DFT results

Li₂PbGeS₃Se (space group Cc) by N12-SX (remark: doubtful: it includes the strain energy of another functional's geometry) => E − E(Cm order, 50% unlike pairs) 0.360 meV/atom